{"compound": "N_O near the SiO₂/Al₀.₂₅Ga₀.₇₅N polar-face interfaces", "system": "a-SiO₂/Al₀.₂₅Ga₀.₇₅N(0001̄) N-face, interface 2, 5.5 Å into the a-SiO₂, site bonded to 2 Si", "method": "TASK", "remark": "one site in one model; one charge is only metastable; not converged with the cell's size; an unsure charge correction; the same calculation in HSE06 missed its lab check", "energy of the +3/+2 transition level relative to the valence-band edge of Al₀.₂₅Ga₀.₇₅N [eV]": -0.40}
{"compound": "interstitial O near the interface of SiO2 on Si0.5Ge0.5(001) strained to Si", "system": "0.8 Å into the Si0.5Ge0.5 from interface 2, bonded to 2 Si at charge 0, bonded to 2 Si at charge -2", "method": "HISS", "remark": "one site in one model; one charge is only metastable; the defect moves or rebonds away from this site; not converged with the cell's size; its depth differs with its charge; the same calculation in HSE06 missed its lab check", "energy of the 0/-1 transition level relative to the valence-band edge of Si₀.₅Ge₀.₅ [eV]": 3.51, "energy of the 0/-2 transition level relative to the valence-band edge of Si₀.₅Ge₀.₅ [eV]": 2.24}
{"compound": "polar Pca2₁ ZrO₂ with cation-site fractions of 6.25% Ba and 6.25% W", "system": "zero stress, one Zr₂₈Ba₂W₂O₆₄ SQS supercell, best unconstrained minimum-energy path found for switching 32 f.u.", "method": "HSE06 on r2SCAN+rVV10 geometries", "computed bandgap energy (at the transition state) [eV]": 4.1}
{"compound": "NbSi₂", "space_group": "#180", "system": "interstitial Rh diffusion", "method": "optB86b-vdW on r2SCAN geometries", "remark": "not checked against measurements", "migration barrier Em (∥ [100]) [eV]": 1.70, "Em (3D) [eV]": 2.10, "solution energy at the highest saddle point, relative to bulk Rh [eV]": 3.59}
{"compound": "an O dangling bond (backed by one Si) with added F near the interface of SiO2 on Si(001) (model 2)", "system": "3.8 Å into the amorphous SiO2 from interface 2", "method": "HSE06", "remark": "one site in one model; its depth differs with its charge; the site was built around H, so may be tight; a lower structure may be missing; the passivant doesn't stay bonded at the defect; the defect moves or rebonds away from this site; not checked against measurements", "F binding energy (positive if bound) relative to interstitial F 5.4 Å into amorphous SiO₂, Fermi level at the VBM of Si [eV]": 0.23, "fluorine binding energy relative to the interstitial 5.4 Å inside amorphous SiO₂, with the Fermi level at the middle of the Si band gap (positive if bound) [eV]": -0.33, "F binding energy (positive if bound) relative to interstitial F 5.4 Å into amorphous SiO₂, Fermi level at the CBM of Si [eV]": -0.90}
{"compound": "InGaZnO₄ (amorphous, OH coverage 6.9 nm⁻²)", "system": "reaction O-SiH(NMe2)2* + H2O → O-SiH(NMe2)(OH)* + HNMe2 (co-reactant's ligand exchange; following O-H* + SiH(NMe2)3 → O-SiH(NMe2)2* + HNMe2; the grafted Si is bonded to one O of the surface), calculated in a cell of 1.16 square nanometers", "method": "RPBE//r2SCAN+rVV10", "remark": "not checked against measurements; one patch of a glass that a learned potential made", "initial-state adsorption energy ΔE_ads (negative if energetically favourable) [eV]": -0.35, "reaction energy from separated reactants to separated products [eV]": -1.47, "reaction energy at the best site found, after byproduct desorption and relative to the separated reactants [eV]": -1.31, "ΔE (separated reactants → adsorbed products, before desorption) [eV]": -1.40, "ΔE for desorption of the volatile product [eV]": -0.07}
{"compound": "Ga dangling bond (backed by two As and one O) with an added S near the Al₂O₃/cation-terminated In₀.₅Ga₀.₅As(001) interface", "system": "0.4 Å beneath interface 1 in In₀.₅Ga₀.₅As, upper cation-terminated (001) In₀.₅Ga₀.₅As–Al₂O₃ interface", "method": "HSE06", "remark": "one site in one model; one charge is only metastable; a lower structure may be missing; the passivant also bonds to other atoms; this method missed its lab check", "energy of the +1/0 transition level relative to the valence-band edge of In₀.₅Ga₀.₅As [eV]": 0.89, "energy of the 0/-1 transition level relative to the valence-band edge of In₀.₅Ga₀.₅As [eV]": -0.15}
{"compound": "CuCl(110) surface", "system": "reaction Cu(NH3)2* + Cl* → Cu vacancy + CuCl(NH3)2(g) at a top Cu atom (originally bonded to 3 Cl), simulation cell with a 1.60 nm² cross-section parallel to the surface", "method": "rev-vdW-DF2//r2SCAN+rVV10", "remark": "not checked against measurements; a state is an ion pair, not a neutral adsorbed molecule; the whole slab distorted, so it may not be the real surface", "etch product desorption energy [eV]": 2.30}
{"compound": "unmodified cobalt (0001)", "system": "ordered monolayer of the carboxylic acid C8H8O2 (R-COOH → RCOO* + ½ H2, R = benzyl), molecular coverage 3.17 nm⁻², 1 per periodic cell", "method": "BEEF-vdW on rev-vdW-DF2 geometries", "remark": "this kind of calculation missed its lab check; such changes were mostly too negative", "coating-induced work function change [eV]": -1.04}
{"compound": "gaseous Sn(CH3N(CH3)NH)Cl3", "method": "ωB97X-D3(BJ)", "electric dipole magnitude [D]": 3.76}
{"compound": "α-quartz SiO₂", "space_group": "#154", "system": "S–vacancy complex (S_O–V_O), charge +1, spin 1/2, about C1 symmetry, nucleus: S with 2 Si at 2.10 Å, part of the defect, 2.1 Å from the atom with the most spin", "method": "HSE06", "remark": "this charge is never the stable one; the sign means little, as η is near 1", "³³S NQCC [MHz]": 22.1, "ηQ": 0.95}
{"compound": "GaN", "space_group": "#186", "system": "Ni on Ga's site at the perfect basal screw dislocation, Burgers vector 1/3⟨11-20⟩, line along ⟨11-20⟩, core structure: shuffle set, in the middle of a six-membered ring, one defect per 12.7 Å of line", "method": "dielectric-dependent r2SCAN hybrid on r2SCAN geometries", "remark": "the same calculation in r2SCAN missed its lab check in Si", "binding energy to the dislocation (positive = attractive) for a mid-gap Fermi level, charge state -1 at the core and 0 in the bulk [eV]": 0.93}
{"compound": "initially bare Mo(100), then modified (added F: 1.3 per nm²)", "system": "recoil ejection of F from the surface, kick along the outward normal to the F atom, which has 2 F-Mo bonds to the surface and is outermost, 0.79 nm² cell at 0 K", "method": "RPBE on r2SCAN geometries", "remark": "the same calculation in r2SCAN missed its lab check on differences between elements' cohesive energies", "energy to remove a neutral F atom to infinity without relaxation [eV]": 5.14}
{"compound": "unmodified aluminum (111)", "system": "ordered monolayer of the phosphonic acid C8H19O3P (R-PO(OH)2 → RPO3H* + ½ H2, R = octyl), molecular coverage 4.15 nm⁻², 2 per periodic cell", "method": "BEEF-vdW on rev-vdW-DF2 geometries", "remark": "this kind of calculation missed its lab check; such changes were mostly too negative; a thicker slab binds a little more weakly", "coating-induced work function change [eV]": -1.72}
{"compound": "amorphous In-Zn oxide (In:Zn = 1:2)", "system": "48 Zn atoms, defect-free, quenched sample 6", "method": "r2SCAN", "remark": "not checked against measurements; a learned potential made the glass", "site-to-site standard deviation of the initial-state zinc 1s core-level shift [eV]": 0.17, "minimum initial-state Zn 1s binding energy shift relative to the mean [eV]": -0.27, "maximum initial-state Zn 1s binding-energy shift relative to the mean over these atoms [eV]": 0.37}
{"compound": "gallium interstitial in amorphous Ta₅₀C₂₅N₂₅", "system": "atom relaxed after insertion at the largest voids, unweighted mean over sites", "method": "PBEsol on r2SCAN geometries", "remark": "not checked against measurements; a learned potential made the glass; the glass settled further at some sites", "solution energy referenced to bulk Ga [eV]": 0.48}
{"compound": "6-cation-layer CeO₂(111) slab (fluorite, Fm-3m) in vacuum", "system": "1x2 cell, bare film, Zr-doped at 1 Ce sites, cell area 102 Å², dopants in the central layers", "method": "r2SCAN+rVV10", "remark": "not checked against measurements", "average effective coordination number (ECN) of zirconium atoms": 8.0, "mean Zr bond distance [Å]": 2.255, "average net Bader charge per Zr atom [e]": 2.71, "average change in bond vectors far from the dopants [Å]": 0.01}
{"compound": "Si-site In near the a-SiO₂/a-InGaZnO₄ interface", "system": "5.8 Å into the amorphous SiO2 from interface 2, at a site bonded to 4 O, Fermi level at the VBM of amorphous InGaZnO4, against tetragonal In and Si", "method": "HSE06", "remark": "one site in one model; a hybrid's energy for a metal is a doubtful reference; not checked against measurements", "formation energy of the defect with charge q = 0 [eV]": 7.81, "formation energy of the defect with charge q = -1 [eV]": 8.76}
{"compound": "amorphous TiSi2O6", "system": "reaction Ti-O + NH3 → Ti-NH2 + H-O of one molecule with one Ti-O bond, at one 2.18 Å bond picked for a low product, with the attacked Ti bonded to 6 O, and the leaving O to 3 Ti at angles of 92° and 98° to the bond, at the transition state", "method": "r2SCAN+rVV10", "remark": "a learned potential made the glass; other bonds change too", "imaginary frequency (rest of the glass fixed) [cm⁻¹]": 1049, "Ti–O distance for the scissile bond (attacked to departing atom) [Å]": 3.43, "separation between the Ti under attack and the incoming molecule's N [Å]": 2.16, "interatomic distance between the reacting molecule's N and the migrating H [Å]": 1.36, "leaving O–transferred H separation [Å]": 1.18}
{"compound": "V_O–NH complex near the m-HfO₂(001)/a-SiO₂ interface", "system": "distance to interface 1 = 0.2 Å, in m-HfO₂", "method": "HSE06", "remark": "one site in one model; the defect moves or rebonds away from this site; not checked against measurements", "passivation reaction energy (negative if exothermic) exchanging atoms with N2 molecules and H2 molecules (Fermi level at mid-gap of monoclinic HfO2) [eV]": 0.23, "passivation reaction energy (negative if exothermic) from NH3, releasing H2 (Fermi level at mid-gap of monoclinic HfO2) [eV]": 1.35}
{"compound": "CO adsorbed on hydroxylated α-Al₂O₃(11̄02), with 4.1 terminal OH and 4.1 bridging OH per nm²", "system": "molecularly adsorbed at 0.82 per nm²", "method": "r2SCAN+rVV10", "closest bonding distance of adsorbate C to surface Al [Å]": 2.18, "largest C-O bond length change upon adsorption [Å]": -0.003}
{"compound": "(Y, Mo):ZrO₂, antipolar orthorhombic Pbca, Y/(all cations) = 6.25%, Mo/(all cations) = 3.12%", "system": "0 GPa, Zr₂₉Y₂MoO₆₄ quasirandom supercell, single configuration", "method": "r2SCAN", "remark": "not checked against measurements", "energy relative to the polar o-phase (Pca2_1) [meV per formula unit]": -8.6}
{"compound": "clean wurtzite ZnO(101̄0) surface", "system": "etch step *OH + *OH → *O + H2O(g) (H2O forming from OH and a neighbouring OH; once the site has reacted with 2 HF), computational cell spanning 1.34 nm² in the surface plane", "method": "r2SCAN+rVV10", "remark": "not checked against measurements; the initial surface may have a lower form", "rxn energy (to sep. products) [eV]": 2.17, "ΔE to the adsorbed products, before desorption [eV]": 0.58}
{"compound": "CoSi2", "space_group": "Fm-3m", "system": "randomly placed Ir atoms on Co sites, 12.1 per 100 lattice sites, or 36% of the Co sites", "method": "r2SCAN on PBEsol geometries", "remark": "a cell changed shape, which a film might not allow", "approximate percentage of the projected density of states at EF on Co atoms [%]": 52, "approximate percentage of the projected density of states at EF on Si atoms [%]": 24, "approximate percentage of the projected density of states at EF on Ir atoms [%]": 24}